First-principles data

compound	space group	case	method	remark	result
In2Al2SbAs3	Cmmm	-	r²SCAN	-	reflectance (589 nm) 51.41 %; index of refraction at 589 nm 4.909; index of refraction at 193 nm 1.094; optical extinction coefficient at a wavelength of 193 nm 2.266
TaCoNi2	Amm2	+3% isotropic strain within the (001) plane	CHGNet 0.3.0 (machine-learned potential)	-	energy relative to the unstrained structure 11.27 meV atom⁻¹; mean biaxial stress (tension positive) 5.218 GPa
Co2RuNi2Al5	P4mm	-	WC	-	magnetic moment per atom 0.03 μB per atom
Na4K2I5Cl	C2/m	+3.6% shear deformation between [010] and [001]	r²SCAN	doubtful: the differences between the cells may be largely numerical noise or rounding	theoretical smallest valence-to-conduction band gap at the same k-point 4.202 eV
TaWS5	C2/c	-	r²SCAN	-	mean density of states in a window of roughly ±0.4 eV centred on EF 0.496 states/eV per atom
CuSnSb2	I-42d	-0.75% biaxial strain in the (001) plane	SevenNet-l3i5 (machine-learned potential)	-	energy relative to the unstrained structure 0.393 meV atom⁻¹; mean biaxial stress (tension positive) -0.285 GPa
CaSn2Cd3O6	P4mm	fixed CaSn2Zn3O6 cell	LDA	-	mean density of states in a window of roughly ±0.4 eV centred on EF 0.262 states/eV per atom
CS2	Pbcn	-	SevenNet-0+D3(BJ) (machine-learned potential)	doubtful: it relaxed to a cell whose proportions differ from the given one's by over 8%	formation enthalpy 0.21 eV atom⁻¹
InBN2	R3m	fixed GaBN2 cell	GGA-PBEsol	-	average nearest-neighbour interatomic distance 1.608 angstrom; avg. NN distance at the In site (4 neighbors) 1.953 angstrom
Cs2RbInF6	Fm-3m	-	PET-MAD-S 1.6 (machine-learned potential)	-	V/N 21.1 Å^3/atom
SnGeSSe	Pm	+0.75% shear strain between [100] and [001]	GLLB-SC	-	harmonic mean of the directional hole effective masses 0.860 m0
Ba2Cu2Cd2Te5	P1	P1 configuration, 56% heteroatomic pairs	HISS	-	theoretical E_gap 1.60 eV
ordered Ga2Sb1.5As3.5	R3	-	GGA-PBEsol	-	formation enthalpy 0.00 eV atom⁻¹
WSb2	Pa-3	-	LDA (VWN)	-	theoretical E_gap 0.00 eV
ZnIn4P4Te	R3m	-	GGA-PBEsol	-	CBM effective mass 0.05 m0
KHg4Bi3	P4/mmm	-3% isotropic strain within the (001) plane	HSE	doubtful	mean density of states in a window of roughly ±0.2 eV centred on EF 0.325 states/eV per atom